DFT results

Formula; Space group; Theory; DMC correction to the cohesive energy [eV/atom]
monoclinic ZrO2; P2_1/c; diffusion Monte Carlo on cohesion (with LDA's fixed nodes, against r2SCAN+rVV10); 0.04